| crystal | space group | system | measured | functional | remark | result |
|---|---|---|---|---|---|---|
| BaGeP2 | I-42d, tetragonal | (110) surface, film 20.3 angstroms in thickness | - | r2SCAN+SOC | - | ionisation energy 3.84 eV |
| CoSeS | P3m1, trigonal | two-dimensional (2D) nanosheet, number of layers: 1 | - | r2SCAN+rVV10 | - | energy of cleavage 0.60 J m-2 |
| C15 TaCo2 | Fd-3m | Ir substituting for Co, 1 in 16 | - | AM05 | doubtful: it includes the strain energy of another functional's geometry | substitutional energy -0.25 eV |
| MoPt5Cu4 | P4/mmm, tetragonal | (110) surface, film 7.8 angstroms in thickness | - | PET-OMAD-S (machine-learned potential) | - | γ_surf 2.18 J m-2 |
| LaInOSe2 | P4/nmm, tetragonal | (100) surface, film 4.1 angstroms in thickness | - | PBEsol | - | ionisation energy 5.25 eV |
| Y2Pd4Ga3Ge | P-4m2 | neutral Y-on-Pd antisite (site 1 of 3), 30-atom cell, from the pure elements | - | PBEsol | - | formation energy 1.38 eV |
| CsK2Cr3Te6 | C2/m | - | - | vdW-DF-cx | - | maximum atom-resolved spin moment 3.221 μB |
| wurtzite ZnSe | P63mc | - | band gap 2.8 eV (wurtzite, 300 K, direct) | HSE06 | - | calculated widest gap in the density of states around E_F 2.574 eV; calculated energy of the lowest unoccupied state relative to the highest occupied state 2.574 eV |
| Sc5Ge2Te2 | Cmce, orthorhombic | neutral scandium-on-germanium antisite defect (ScGe), cell size N_atoms = 36 | - | PBEsol | - | density of states within about 0.4 eV of the Fermi energy 0.886 states/eV per atom |
| Co2Cu3Al2 | R3m, rhombohedral | (11-20) surface, film 5.2 angstroms in thickness | - | PBEsol+DMFT | - | maximum long-time d-shell magnetic moment in the paramagnetic phase 1.580 μB; largest instantaneous d-shell moment m_inst 1.843 μB; quasiparticle mass enhancement factor m*/m_b 3.575 |
| MnZnGa2 | P4/mmm, tetragonal | mercury replacing zinc (HgZn), site fraction 1/8 | - | r2SCAN | - | density of states within about 0.4 eV of the Fermi energy 0.248 states/eV per atom; M_tot per cell 0.000 μB; maximum atom-resolved spin moment 3.765 μB |
| Rh5NiAl4 | P4/mmm, tetragonal | - | - | MACE-MPA-0 (machine-learned potential) | - | shear modulus (VRH average) 93.69 GPa; Hill-averaged Young's modulus 242.9 GPa; c11 297.0 GPa; c12 149.0 GPa; c13 158.0 GPa; c33 267.5 GPa |